Calculated properties

Task: estimate the DFT (r2SCAN) result for CuSi₃Sr₂Zn₄ [P4̄m2, no. 115].
Answer: interband contribution to ε2 at 3 eV 16 and interband contribution to ε2 at 5 eV 7.8